| crystal | space group | case | method | remark | result |
|---|---|---|---|---|---|
| monoclinic ZrO2 | P21/c | Tc on Zr's site, charge +2, spin 1/2, about C1 symmetry, nucleus: Tc with 7 O at 1.81 to 2.34 Å, part of the defect and with the most spin | r2SCAN on HSE06 geometries | not checked against measurements | quadrupole coupling constant C_Q of ⁹⁹Tc 60.8 MHz |
| tetragonal SrTiO3 | I4/mcm | Tc on Ti's site, charge 0, spin 3/2, about C1 symmetry, nucleus: Tc with 6 O at 1.97 to 2.00 Å, part of the defect and with the most spin | HSE06 hybrid DFT | not checked against measurements; some of the distortion may be the host's own; the sign means little, as η is near 1 | quadrupole coupling constant C_Q of ⁹⁹Tc 1.12 MHz; nuclear quadrupole coupling asymmetry η 0.97 |